When BaKAsO₄ (001) in Pnma (Ba termination above 2 O, from the bulk band edges) is calculated with r2SCAN meta-GGA, the EA is 0.1 eV.
When a neutral O vacancy in Bi2OS2 in P4/nmm (O-rich) is calculated with r²SCAN+rVV10, the E_form is 3.6 eV.
When InPd₅As (001) in P4/mmm (2 Pd termination above PdIn) is calculated with r2SCAN meta-GGA, the electron work function is 4.8 eV.
We ran r²SCAN with HSE06 band edges on a vacant silicon site in MgCa₂Li₄Si₂N₆ in C2/m and found that its number of unpaired electrons in the +2 charge state is 0.00, its number of unpaired electrons in the +1 charge state is 1, its number of unpaired electrons in the 0 charge state is 0.00, its number of unpaired electrons in the -3 charge state is 1 and its number of unpaired electrons in the -4 charge state is 0.00.